Computed values

compound & symmetry & case & method & remark & result \\
\hline
c-boron nitride & - & boron on the nitrogen site, spin state with total moment 0 μB for defect charge +4 and 1 μB for defect charge +3 & HISS & one charge is never the lowest (negative U); an unsure charge correction; such barriers missed their lab check, and real ones can be far lower & Marcus activation energy for electron capture by the defect in charge state +4 1.75 eV; classical hole-capture energy barrier from the crossing of the configuration-coordinate curves, initial charge +3 0.09 eV; Marcus hole-capture barrier, q = +3 0.06 eV \\
reaction SiHCl$_{3}$* → SiHCl$_{2}$* + Cl* on Ni-terminated δ-Ni$_{2}$Si(100) (axes b < a < c) precovered with 2.9 PF$_{3}$ per nm² & - & supercell area of 1.05 nm² & RPBE//rev-vdW-DF2 & not checked against measurements; the layer rearranges into a higher form than its reference, and a lower one may exist; an adsorbed state may be short-lived; it may split as it lands & ΔE$_{r}$ (each adsorbed species calculated separately) -0.60 eV \\
α-cristobalite SiO$_{2}$(101) slab bearing 4.9 single silanols (≡Si-OH) per square nanometer of surface & - & band of the antisymmetric N-C stretch of CH3 bonded to N (the highest in wavenumber of 3 such; one mode per cell) at the reacting site after the step Hf-O-H* + SiH(NMe2)3 → Hf-O-SiH(NMe2)2* + HNMe2 (earlier: HfCl4 binds at O-H and loses Cl as HCl, then H2O replaces the grafted group's Cl with OH, releasing HCl (three times)), 1.6 nm² surface cell & r2SCAN+rVV10 & not checked against measurements; the product may have lower forms & IR intensity per cell with the field normal to the surface 62 km/mol \\
cubic BP (boron phosphide) & F-43m, no. 216 & tensile loading in the [110] direction, uniaxial stress state & PBEsol & - & true stress σ at a tensile strain of 1% 3.72 GPa; true stress σ at a tensile strain of 2.5% 8.92 GPa; true stress σ at a tensile strain of 5% 16.6 GPa; true stress σ at a tensile strain of 7.5% 23.2 GPa; true stress σ at a tensile strain of 10% 28.6 GPa; true stress σ at a tensile strain of 12.5% 33.0 GPa \\
aqueous oxidation of the Si-P bond of SiH2(OH)-PH2 (a cluster model of phosphorus-doped silicon) by peracetic acid with HF & - & 1 mol dm⁻³ preassociated etchant, 3 further water molecules treated explicitly, oxidation in more than one elementary step & r2SCAN-D4/SMD//B3LYP-D4 & this method missed its lab check & G$_{rel}$ of the reactant complex (RC) at 25 °C, with the infinitely separated reactants set to zero 15.3 kJ/mol; ΔG$_{IM}$ relative to the sum of the isolated reactants (adduct intermediate, T = 25 °C) 49.3 kJ/mol; ΔG(TS2) vs. separated reactants, P–O bond forming, Si–P and O–O bonds breaking, 2 H transfers, T = 25 °C 52.7 kJ/mol; product-complex free energy at 25 °C, referenced to the free reactants -413.1 kJ/mol \\
Zr$_{2}$Al$_{2}$O$_{7}$ in non-crystalline form & - & one triplet O2 molecule, static geometry at the minimum-energy site of one simulation cell, centre 2.23 Å from the closest atom of the guest-free glass, closest contact O···O = 2.29 Å & r2SCAN+rVV10 & a learned potential made the glass; bonds of the glass change; the search can miss sites where the gas takes an electron or reacts & net charge of the molecule from Bader analysis -0.26 e; spin population on the molecule normalised to that of the free molecule 0.87; intramolecular bond distance 1.255 Å; max. atomic displ. (host atoms) 1.31 Å; glass strain energy 0.71 eV; residual E$_{strain}$ (gas removed) 0.12 eV \\
amorphous In-Ga-Zn oxide (In:Ga:Zn = 1:3:6) & - & O atom (neighbours Ga at 1.83 Å (which has 4 O), Ga at 1.84 Å (4 O), Zn at 1.99 Å (4 O)), defect-free, quenched sample 7, 1 eV broadening, energy scale calibrated to ZnO's measured peak & r2SCAN with half a core hole & not checked against measurements; a learned potential made the glass & oxygen K-edge photoabsorption cross section at peak 1 of 3 1.11 Mb; O K-edge absorption cross section at the 2nd of 3 peaks 1.11 Mb; photoabsorption cross-section σ at the 3rd of 3 O K-edge peaks 1.08 Mb \\
hydroxylated monoclinic HfO2(-111), with 2.3 terminal OH and 2.3 bridging OH per nm² & - & Sn atom (bonded to 4 N, and to O of the surface) of intact adsorbed Sn(NMe2)4, coverage 0.76 per nm² & PBEsol ΔSCF on r2SCAN+rVV10 geometries & not checked against measurements; at best metastable, as a reacted form is lower & chemical shift of the Sn 3d5/2 binding energy relative to Sn bonded to 4 N in gaseous Sn(NMe2)4 -0.33 eV \\
HfS$_{2}$-supported HfSSe layer (S-Hf-Se bottom to top) in the registry halfway between AbC AcB and AbC BaC & - & stacking sequence read from the bottom up, capital letters denote anions, lattice-matched by strain & optB86b-vdW & not checked against measurements & electrostatic potential offset between vacuum plateaus (top minus bottom) 6.7 mV \\
a-Al$_{2}$O$_{3}$/a-InGaZnO$_{4}$ stack & - & O atom (bonded to 2 Ga at 1.82 Å and 1 Zn at 1.92 Å; 3.0 Å from the defect's centre; 2.5 Å into the amorphous InGaZnO4 from the interface) at an O vacancy with added S (charge 0; 2.6 Å into the amorphous InGaZnO4 from the interface) in a stack & PBEsol ΔSCF on HSE06 geometries & atoms' shifts narrowly missed their lab check; one small model of the interface & E$_{B}$(O 1s, with defect) − E$_{B}$(O 1s, same atom without defect) -0.09 eV; initial-state part of the defect-induced O 1s BE shift (same atom, with vs. without the defect) -0.07 eV; O 1s ΔBE, final-state part (with defect minus without, same atom) -0.02 eV \\
As dangling bond (backed by one As, one Ga and one In) with added NH$_{2}$ near the interface of Al$_{2}$O$_{3}$ on As-terminated In$_{0.5}$Ga$_{0.5}$As(001) & - & In$_{0.5}$Ga$_{0.5}$As side of interface 2 with Al$_{2}$O$_{3}$ (lower In$_{0.5}$Ga$_{0.5}$As(001) face, As-terminated), distance 1.3 Å & TASK & one site in one model; shallow levels aren't counted; a lower structure may be missing; the passivant also bonds to other atoms; the defect moves or rebonds away from this site; its depth differs with its charge & stable charge state at the VBM of In$_{0.5}$Ga$_{0.5}$As 0.00 e; thermodynamically stable charge state at E$_{F}$ = E$_{CBM}$ in In$_{0.5}$Ga$_{0.5}$As -2 e \\
isolated system of one neutral technetium atom and one neutral rhenium atom & - & lowest state found, impact parameter b = 0, vs. E$_{cm}$ & scalar-relativistic MP2 & not checked against measurements; lacks spin-orbit coupling, which matters here & classical turning point at 30 eV 1.362 Å \\
dissociation of adsorbed CH$_{3}$C(CH$_{2}$)NH$_{2}$ into adsorbed CH$_{2}$C(CH$_{2}$)NH$_{2}$ and H on Ni/Si-terminated NiSi(010) (b < a < c setting) & - & - & RPBE//rev-vdW-DF2 & not checked against measurements & ΔE$_{r}$ (each adsorbed species calculated separately) 0.23 eV \\
rutile tin dioxide & - & substitutional arsenic impurity at the oxygen site, 1×10²⁰ cm⁻³ defects in the +5 charge state, As displaced on relaxation into an interstitial–vacancy-like pair, without phonon–carrier scattering & r2SCAN + T-matrix and Boltzmann transport & this method missed its lab check on dopants that give free carriers; the defect's scattering is probably a little low; its structure depends on the supercell's size & phonon thermal conductivity normal to the c-axis at room temperature 16.9 W/m·K; c-axis lattice thermal conductivity κ$_{L}$ at room temperature 25.4 W/m·K \\
c-boron arsenide & - & substitutional sodium impurity at the boron site, net charge -2, off-centre Na in the optimised geometry, akin to an interstitial with an adjacent vacancy & r2SCAN & - & minimum principal value of the onsite force-constant tensor Φ$_{ii}$ of the sodium atom 6.3 eV/Å²; Na self-force constant in the principal direction of intermediate stiffness 14.3 eV/Å²; on-site force constant of Na along the stiffest direction 14.3 eV/Å² \\
reaction SiH3CH3* → CH3* + SiH3* on Si-terminated CoSi2(111) precovered with 1.3 iPr-amd per nm² & - & 1.49 nm² cell, iPr-amd: N,N'-diisopropylacetamidinate & rev-vdW-DF2 & not checked against measurements & ΔE$_{r}$ (each adsorbed species calculated separately) -0.49 eV \\
initially bare Al(110), then modified (added O: 13.3 per nm²) & - & recoil ejection of O from the surface, kick along the outward normal to the O atom, which has 2 O-Al bonds to the surface and is outermost, 0.90 nm² cell at 0 K & r2SCAN molecular dynamics & this method missed its lab check on differences between elements' cohesive energies; from the kinematics of one elastic head-on hit from behind, so not a sputtering threshold & minimum incident He ion energy to reach the recoil threshold 16.3 eV; minimum incident Ne ion energy to reach the recoil threshold 10.6 eV; minimum incident Ar ion energy to reach the recoil threshold 12.8 eV; minimum incident Kr ion energy to reach the recoil threshold 19.4 eV; minimum incident Xe ion energy to reach the recoil threshold 27.0 eV; critical electron-beam energy for recoil ejection 71.2 keV \\
wurtzite gallium nitride & P6$_{3}$mc, no. 186 & calcium–fluorine defect pair (Ca$_{Ga}$–F$_{N}$), charge -1, atom: N with 3 Ga at 1.87 to 1.90 Å and 1 Ca at 2.26 Å, 2.3 Å from the defect & r2SCAN ΔSCF & such values missed their lab check & N 1s core-level binding energy shift from the defect-free crystal -1.30 eV; N 1s initial-state CLS vs. defect-free bulk -1.40 eV; ΔE$_{B}$(N 1s) due to final-state effects (vs. the pristine host) 0.10 eV \\
amorphous Ga-Zn-O with Ga:Zn = 1:5 & - & O atom (bonded to 4 Zn; 3.17 Å from the defect) at an O vacancy (charge +2; the missing O was bonded to 1 Ga and 2 Zn; nearest metals Ga at 1.8 Å, Zn at 2.1 Å, Zn at 2.5 Å, Zn at 3.2 Å and Zn at 3.6 Å) & r2SCAN & such values missed their lab check; a learned potential made the glass & ¹⁷O quadrupole coupling constant (C_Q) -1.58 MHz; EFG asymmetry parameter η 0.31 \\
beta-silicon nitride & - & hafnium–oxygen defect pair (Hf$_{Si}$–O$_{i}$), charge -2, atom: N with 2 Si at 1.70 Å and 1 Hf at 2.03 Å, 2.0 Å from the defect & r2SCAN ΔSCF & such values missed their lab check & N 1s core-level shift relative to the same site in the perfect crystal -1.95 eV; N 1s core-level binding energy shift relative to the average over N sites in the perfect crystal -1.85 eV; N 1s BE shift due to initial-state effects, relative to the same lattice site in the pristine bulk -1.77 eV; final-state relaxation contribution to the N 1s BE shift from the perfect-lattice value at the same site -0.18 eV \\
amorphous In-Ga-O with In:Ga = 1:2 & - & Ga atom (neighbours O at 1.86, 1.91, 2.10 and 2.22 Å; H at 1.55 Å; nearest metal Ga at 2.90 Å; 1.55 Å from the defect) at an O vacancy holding two H (charge +2; as one H on metal and a hydroxyl; the missing O was bonded to 2 In and 1 Ga; nearest metals Ga at 1.9 Å, In at 2.7 Å, Ga at 3.0 Å, Ga at 3.2 Å and In at 3.4 Å) & r2SCAN & such values missed their lab check; a learned potential made the glass & C_Q(⁷¹Ga) -37.4 MHz; EFG asymmetry parameter η 0.54 \\
cubic RuAl (ruthenium aluminide) & Pm-3m, no. 221 & vacancy-mediated migration of iridium, on the Al sublattice, in a pair with one Al vacancy & r2SCAN & not checked against measurements; an upper bound; activation energies built on it missed their lab check & migration barrier in all three dimensions 4.00 eV; energy of the highest solute–vacancy exchange transition state above the lowest-energy solute–vacancy pair 1.97 eV \\
SiH2(NMe2)2 adsorbed on Si(111), with one H on each top Si atom & - & molecular adsorption, coverage 0.87 nm⁻² & rev-vdW-DF2//r2SCAN+rVV10 & not checked against measurements & E$_{ad}$ (negative values indicate attraction to the surface) -0.40 eV \\
the (30-34)[1-210] symmetric tilt grain boundary in hcp Hf & - & - & PBEsol & the same calculation in r2SCAN missed its lab check & grain boundary formation energy 0.734 J/m² \\